Calculated properties

At the r2SCAN level, Sr2Ga2Bi (Cmmm) shows a volume of 29.4 Å³ per atom.
At the PET-MAD-S 1.6+D3(BJ) (machine-learned potential) level, Ga5C3N (P63mc) shows an elastic constant C44 of 90.56 GPa, a Poisson's ratio (Hill average) of 0.234, a longitudinal speed of sound in a polycrystal of 6.901 km/s, a transverse speed of sound in a polycrystal of 4.066 km/s and an elastic Debye temperature of 584.8 K.
At the GW (G₀W₀@HSE06) level, Ba2GeSe2S2 (P21/m) (lattice parameters set to Ba2SiSe2S2 values) shows a computed band gap of 3.40 eV.
At the MACE-MPA-0 (machine-learned potential) level, Y5SbBi4 (I4/m) shows an energy of formation of -0.96 eV per atom.
At the HSE06 level, FePd8Cu2 (C2/m) (+1% biaxial strain parallel to (001)) shows a computed band gap of 0.00 eV.
According to r2SCAN, CaAl2P2 (P63/mmc) has a mean electron mass of 0.35 electron masses.
According to HSE06, Sn3STe2 (Cm) has a computed smallest direct gap of 0.365 eV and a hole mass (harmonic mean over directions) of 0.081 m_e.
At the PBEsol level, Cu2GeS3 (Cm) shows a density of states within about 0.4 eV of the Fermi level of 0.364 states/eV per atom.